Simulation summary

compound, system, method, remark, b-axis lattice constant [Å], c lattice constant [Å], density ρ [g/cm^3], mean nearest-neighbour distance [Å], volumetric change [%]
thortveitite-type cobalt(II) pyroarsenate, at a pressure of 15 GPa, HSE06, "doubtful: the cells may be in different spin or electronic states, so their differences needn't come from the stated change", 8.079, 4.693, 5.344, 1.724, -10.35